{"formula": "an adlayer of CH3O on Al-terminated D023-ZrAl3(110)", "case": "1.47 nm² cell", "xc": "optB88-vdW//rev-vdW-DF2", "remark": "not checked against measurements; the surface itself rearranges; may be far too high, as forms that rebuild the surface were set aside", "mean formation energy per adsorbate (11.6 per nm², against CH4(g), H2O(g) and H2(g)) [eV]": -0.24, "mean formation energy per adsorbate (12.9 per nm², against CH4(g), H2O(g) and H2(g)) [eV]": -0.04}
{"formula": "MeCp* layer on Rh(100)", "case": "periodic surface cell of 1.82 square nanometres", "xc": "RPBE//rev-vdW-DF2", "remark": "not checked against measurements", "mean formation energy per adsorbate (0.6 per nm², against CH4(g) and H2(g)) [eV]": 5.87, "mean formation energy per adsorbate (1.1 per nm², against CH4(g) and H2(g)) [eV]": 5.93, "mean formation energy per adsorbate (1.7 per nm², against CH4(g) and H2(g)) [eV]": 6.00, "mean formation energy per adsorbate (2.2 per nm², against CH4(g) and H2(g)) [eV]": 6.06, "mean formation energy per adsorbate (2.8 per nm², against CH4(g) and H2(g)) [eV]": 6.31}